| crystal | symmetry | functional | remark | result |
|---|---|---|---|---|
| WTe2 | P63/mmc | r2SCAN+rVV10 | - | cell volume per atom 26 Å3/atom |
| orthorhombic TiBa2STe2Se | Immm | r2SCAN | - | formation energy from the elements -1.8 eV/atom |
| rhombohedral Ga2Cd2O5 | R3m | r2SCAN | doubtful | hole effective mass m_h* harmonically averaged over directions 1.092 m₀ |
| triclinic Cu2C3S3 | P-1 | r2SCAN | - | DOS within ~0.4 eV of E_F 0.208 states/eV per atom |